First-principles data

- Be₄As₂Te (space group P4₂/nmc): diffusion Monte Carlo on cohesion (with LDA's fixed nodes) cohesive energy by diffusion Monte Carlo 3.35 eV per atom
- (ClO₂F)(ClOF₃) (space group Pnma): diffusion Monte Carlo on cohesion (with LDA's fixed nodes) cohesive energy by diffusion Monte Carlo 1.83 eV per atom